Within r2SCAN, an added Al atom (bonded to 4 O at 1.74 to 1.81 Å; 2.9 Å into the amorphous HfO2 from the electrode's outer plane) at Al on Hf's site (2.9 Å into the amorphous HfO2 from the electrode's outer plane) in a stack of amorphous HfO₂ capacitor with Ti₃AlC(001) electrodes (remark: one small model of the interface; includes a wider rearrangement of the stack; the stack's own moments are left out) is found to have a topological (Bader) charge of Al in the ground state of 2.58 e and an electron accumulation on the atom upon its core ionization, counted over bands within approx. 1 eV of the Fermi level of 0.03.
Within r2SCAN, Al migration by the interstitial mechanism in RhSi in Pnma (axes b < a < c) is found to have a Bader charge on Al in the most stable configuration of 2.12 e, an Al magnetic moment in the lowest-energy configuration of 0 μB, a defect-induced volume change upon relaxation, lowest-energy state of 16.6 Å^3, a shortest Al–Si interatomic distance in the most stable configuration of 2.38 Å and a shortest Al–Rh interatomic distance in the most stable configuration of 2.39 Å.
Within r2SCAN, the nitrogen-zirconium pair (N_{O}–Zr_{Al}) in alpha-alumina (charge 0) is found to have a Bader charge of one Al atom 2.2 Å from the defect center of 2.50 e, a Bader charge of one O atom 2.3 Å from the defect center of -1.60 e, a Bader charge of one O atom 2.4 Å from the defect center of -1.60 e, a Bader charge of one Al atom 2.4 Å from the defect center of 2.50 e, an average Bader charge of 2 O atoms 2.5 Å from the defect center of -1.57 e and a Bader charge of one Al atom 2.6 Å from the defect center of 2.50 e.
The aluminum-germanium pair (Al_{Zr}–Ge_{Zr}) in monoclinic zirconia (charge -1, atom: Al with 6 O at 1.88 to 2.23 Å, part of the defect) was studied in r2SCAN, where its QTAIM atomic charge of Al in the ground state equals 2.53 e.